Calculated properties

crystal  system  theory  remark  result
amorphous Ga-Zn mixed oxide with a molar Ga-to-Zn ratio of 1:5  Zn atom (bonded to 4 O at 1.96 to 2.15 Å), defect-free, melt-quenched sample 7  r2SCAN with semicore states  such values missed their lab check; a learned potential made the glass  nuclear quadrupole coupling constant C_Q of ⁶⁷Zn -15.1 MHz
amorphous InGaZnO_x (In/Ga/Zn molar ratio 1/2/1)  Zn atom (bonded to 4 O; 3.27 Å from the defect) at interstitial H (charge -1; as a hydroxyl; nearest metals Zn at 2.5 Å, Ga at 2.5 Å, Ga at 2.6 Å, Zn at 2.9 Å and Ga at 3.1 Å)  r²SCAN  such values missed their lab check; a learned potential made the glass; it may ionize in a larger cell; metals trap two of the electrons, and in HSE06 such forms are almost never as stable as charge +1; includes a lasting rearrangement of the glass  nuclear quadrupole coupling constant C_Q of ⁶⁷Zn 17.1 MHz; η (EFG) 0.59